Computed values

[transition-state theory on HSE06-D3(BJ)//r2SCAN+rVV10] amorphous Al2O3 with 7.2 OH/nm², bis(acetylacetonato)dioxomolybdenum adsorbed on a full inhibitor layer of acetic acid (bound by AcOH + OH* → C2H3O2* + H2O; 5.4 per nm²), less one molecule per cell,, 1.11 nm² cell (remark: not checked against measurements; one patch of a glass that a learned potential made; the reference layer relaxed to a lower form; the slab has a lower form; with estimated vibrations): Arrhenius desorption activation energy of the intact molecule at 250 °C = 1.10 eV, log10 of the first-order rate constant for molecular desorption in s⁻¹ at 150 °C = 5.5, log10 of the first-order rate constant for molecular desorption in s⁻¹ at 250 °C = 8.0, log10 of the first-order rate constant for molecular desorption in s⁻¹ at 350 °C = 9.7
[transition-state theory on optB88-vdW//r2SCAN+rVV10] amorphous HfO2 with 6.7 OH/nm², diethylzinc adsorbed on a full inhibitor layer of aniline (bound by aniline + OH* → C6H6N* + H2O; 4.2 per nm²), less one molecule per cell,, 1.19 nm² cell (remark: not checked against measurements; one patch of a glass that a learned potential made; with estimated vibrations): Arrhenius desorption activation energy of the intact molecule at 250 °C = 0.71 eV, log10 of the first-order rate constant for molecular desorption in s⁻¹ at 150 °C = 8.6, log10 of the first-order rate constant for molecular desorption in s⁻¹ at 250 °C = 10.2, log10 of the first-order rate constant for molecular desorption in s⁻¹ at 350 °C = 11.3
[transition-state theory on optB88-vdW//r2SCAN+rVV10] clean W(110) surface, tetrakis(ethylmethylamido)hafnium adsorbed on a full inhibitor layer of aniline (bound by aniline → C6H6N* + ½ H2; 2.7 per nm²), less one molecule per cell,, 1.48 nm² cell (remark: not checked against measurements; with estimated vibrations): Arrhenius desorption activation energy of the intact molecule at 250 °C = 1.29 eV, log10 of the first-order rate constant for molecular desorption in s⁻¹ at 150 °C = 5.1, log10 of the first-order rate constant for molecular desorption in s⁻¹ at 250 °C = 8.0, log10 of the first-order rate constant for molecular desorption in s⁻¹ at 350 °C = 10.0
[transition-state theory on rev-vdW-DF2//r2SCAN+rVV10] 0.25 ML O(hcp)/Ru(0001) in the (2×2) phase, tetrakis(dimethylamido)hafnium adsorbed on a full inhibitor layer of (dimethylamino)trimethylsilane (bound by SiMe3(NMe2) → SiC3H9* + C2H6N*; 1.1 per nm²), less one molecule per cell,, 1.76 nm² cell (remark: not checked against measurements; with estimated vibrations): Arrhenius desorption activation energy of the intact molecule at 250 °C = 2.35 eV, log10 of the first-order rate constant for molecular desorption in s⁻¹ at 150 °C = -5.6, log10 of the first-order rate constant for molecular desorption in s⁻¹ at 250 °C = -0.2, log10 of the first-order rate constant for molecular desorption in s⁻¹ at 350 °C = 3.4
[transition-state theory on r2SCAN+rVV10] wurtzite CoO(0001) with 5.7 bridging OH per nm² (a model of cobalt's native oxide), ethanol adsorbed, 1.40 nm² cell (remark: not checked against measurements; includes a rearrangement of the surface): Arrhenius desorption activation energy of the intact molecule at 250 °C = 1.09 eV, log10 of the pre-exponential factor for molecular desorption in s⁻¹ at 250 °C = 16.7, log10 of the first-order rate constant for molecular desorption in s⁻¹ at 150 °C = 3.6, log10 of the first-order rate constant for molecular desorption in s⁻¹ at 250 °C = 6.1, log10 of the first-order rate constant for molecular desorption in s⁻¹ at 350 °C = 7.8, log10 of the first-order rate constant for molecular desorption in s⁻¹ at 450 °C = 9.0
[transition-state theory on optB88-vdW//r2SCAN+rVV10] a-Si3N4 with 4.3 NH2/nm² and 4.3 NH/nm², bis(ethylcyclopentadienyl)ruthenium adsorbed on a full inhibitor layer of (3-aminopropyl)triethoxysilane (bound by APTES → SiC9H22NO3* + H*; 1.7 per nm²), 1.16 nm² cell (remark: not checked against measurements; one patch of a glass that a learned potential made; the reference layer relaxed to a lower form; the slab has a lower form; with estimated vibrations): Arrhenius desorption activation energy of the intact molecule at 250 °C = 1.07 eV, log10 of the first-order rate constant for molecular desorption in s⁻¹ at 150 °C = 5.5, log10 of the first-order rate constant for molecular desorption in s⁻¹ at 250 °C = 7.9, log10 of the first-order rate constant for molecular desorption in s⁻¹ at 350 °C = 9.6
[transition-state theory on optB88-vdW//r2SCAN+rVV10] adsorbate-free (010) face of NiSi (Miller indices referred to the Pnma cell with b shortest), tetrakis(dimethylamido)hafnium adsorbed, 1.13 nm² cell (remark: not checked against measurements; crowded by its periodic images; the slab has a lower form): Arrhenius desorption activation energy of the intact molecule at 250 °C = 2.98 eV, log10 of the first-order rate constant for molecular desorption in s⁻¹ at 150 °C = -11.0, log10 of the first-order rate constant for molecular desorption in s⁻¹ at 250 °C = -4.2, log10 of the first-order rate constant for molecular desorption in s⁻¹ at 350 °C = 0.4, log10 of the first-order rate constant for molecular desorption in s⁻¹ at 450 °C = 3.7
[transition-state theory on r2SCAN+rVV10] clean Pt(111) surface, MoO2Cl2 adsorbed on a full inhibitor layer of pyridine (bound by pyridine → C5H4N* + ½ H2; 4.2 per nm²), 1.67 nm² cell (remark: not checked against measurements; the adsorbed precursor is ionized, so this holds only at about one per cell; with estimated vibrations): Arrhenius desorption activation energy of the intact molecule at 400 °C = 0.83 eV, log10 of the pre-exponential factor for molecular desorption in s⁻¹ at 400 °C = 16.4, log10 of the first-order rate constant for molecular desorption in s⁻¹ at 250 °C = 8.4, log10 of the first-order rate constant for molecular desorption in s⁻¹ at 400 °C = 10.2, log10 of the first-order rate constant for molecular desorption in s⁻¹ at 550 °C = 11.3
[transition-state theory on r2SCAN+rVV10] TiN(111), with a full layer of O in the places of the next N, and H on one O in three, carrying the product of O-H* + WF6 → O-WF5* + HF, H2 adsorbed, 0.93 nm² cell (remark: not checked against measurements): Arrhenius desorption activation energy of the intact molecule at 250 °C = 0.01 eV, log10 of the pre-exponential factor for molecular desorption in s⁻¹ at 250 °C = 12.3, log10 of the first-order rate constant for molecular desorption in s⁻¹ at 150 °C = 12.2, log10 of the first-order rate constant for molecular desorption in s⁻¹ at 250 °C = 12.3, log10 of the first-order rate constant for molecular desorption in s⁻¹ at 350 °C = 12.3, log10 of the first-order rate constant for molecular desorption in s⁻¹ at 450 °C = 12.2
[transition-state theory on rev-vdW-DF2//r2SCAN+rVV10] methylated amorphous SiO2 with 2.8 Si-CH3/nm² and 1.4 OH/nm² (model of SiOCH), (1,3-cyclohexadiene)(methylcyclopentadienyl)iridium adsorbed, 1.45 nm² cell (remark: not checked against measurements; one patch of a glass that a learned potential made; the slab may have a lower form): Arrhenius desorption activation energy of the intact molecule at 250 °C = 0.58 eV, log10 of the first-order rate constant for molecular desorption in s⁻¹ at 150 °C = 10.9, log10 of the first-order rate constant for molecular desorption in s⁻¹ at 250 °C = 12.2, log10 of the first-order rate constant for molecular desorption in s⁻¹ at 350 °C = 13.1
[transition-state theory on rev-vdW-DF2//r2SCAN+rVV10] clean Ir(111) surface, bis(ethylcyclopentadienyl)ruthenium adsorbed, 1.02 nm² cell (remark: this method missed its lab check on desorption; crowded by its periodic images; the adsorbed molecule has a nearly broken bond): Arrhenius desorption activation energy of the intact molecule at 250 °C = 2.47 eV, log10 of the first-order rate constant for molecular desorption in s⁻¹ at 150 °C = -10.1, log10 of the first-order rate constant for molecular desorption in s⁻¹ at 250 °C = -4.4, log10 of the first-order rate constant for molecular desorption in s⁻¹ at 350 °C = -0.6, log10 of the first-order rate constant for molecular desorption in s⁻¹ at 450 °C = 2.1
[transition-state theory on rev-vdW-DF2//r2SCAN+rVV10] disordered RuO2 layer on Ru(0001), with 3.8 OH per nm² (a model of ruthenium's native oxide), bis(ethylcyclopentadienyl)ruthenium adsorbed on a full inhibitor layer of pyridine (bound by pyridine → pyridine*; 1.9 per nm²), less one molecule per cell,, 1.57 nm² cell (remark: not checked against measurements; its electronic state is in doubt; one patch of a glass that a learned potential made; with estimated vibrations): Arrhenius desorption activation energy of the intact molecule at 250 °C = 1.12 eV, log10 of the first-order rate constant for molecular desorption in s⁻¹ at 150 °C = 4.9, log10 of the first-order rate constant for molecular desorption in s⁻¹ at 250 °C = 7.4, log10 of the first-order rate constant for molecular desorption in s⁻¹ at 350 °C = 9.2
[transition-state theory on optB88-vdW//r2SCAN+rVV10] (110)-oriented Mo with a (2×1) superstructure of O in threefold hollows (one O per two surface Mo atoms), HfCl4 adsorbed on a full inhibitor layer of (dimethylamino)trimethylsilane (bound by SiMe3(NMe2) → SiC3H9* + C2H6N*; 1.1 per nm²), less one molecule per cell,, 1.82 nm² cell (remark: not checked against measurements; with estimated vibrations): Arrhenius desorption activation energy of the intact molecule at 250 °C = 2.22 eV, log10 of the first-order rate constant for molecular desorption in s⁻¹ at 150 °C = -9.1, log10 of the first-order rate constant for molecular desorption in s⁻¹ at 250 °C = -4.0, log10 of the first-order rate constant for molecular desorption in s⁻¹ at 350 °C = -0.6
[transition-state theory on r2SCAN+rVV10] OH-terminated 4H-SiC(0001) (one OH per surface Si atom), methoxo(methyl)bis(methylcyclopentadienyl)hafnium adsorbed, 0.98 nm² cell (remark: not checked against measurements; on the hexagonally stacked one of this polytype's two terraces): Arrhenius desorption activation energy of the intact molecule at 250 °C = 0.71 eV, log10 of the pre-exponential factor for molecular desorption in s⁻¹ at 250 °C = 18.7, log10 of the first-order rate constant for molecular desorption in s⁻¹ at 150 °C = 10.2, log10 of the first-order rate constant for molecular desorption in s⁻¹ at 250 °C = 11.8, log10 of the first-order rate constant for molecular desorption in s⁻¹ at 350 °C = 12.9
[transition-state theory on optB88-vdW//r2SCAN+rVV10] MoO2Br2-reacted amorphous WO3 (4.1 OH/nm², tungsten native-oxide model), i.e. after O-H* + MoO2Br2 → O-MoO2Br* + HBr, H2 adsorbed, 1.46 nm² cell (remark: not checked against measurements; one patch of a glass that a learned potential made): Arrhenius desorption activation energy of the intact molecule at 250 °C = 0.05 eV, log10 of the first-order rate constant for molecular desorption in s⁻¹ at 150 °C = 11.9, log10 of the first-order rate constant for molecular desorption in s⁻¹ at 250 °C = 12.1, log10 of the first-order rate constant for molecular desorption in s⁻¹ at 350 °C = 12.2, log10 of the first-order rate constant for molecular desorption in s⁻¹ at 450 °C = 12.2
[transition-state theory on rev-vdW-DF2//r2SCAN+rVV10] clean Cu(111) surface, bis(ethylcyclopentadienyl)ruthenium adsorbed on a full inhibitor layer of p-toluidine (bound by toluidine → C7H8N* + ½ H2; 4.0 per nm²), less one molecule per cell,, 1.48 nm² cell (remark: not checked against measurements; with estimated vibrations): Arrhenius desorption activation energy of the intact molecule at 250 °C = 0.61 eV, log10 of the first-order rate constant for molecular desorption in s⁻¹ at 150 °C = 11.0, log10 of the first-order rate constant for molecular desorption in s⁻¹ at 250 °C = 12.4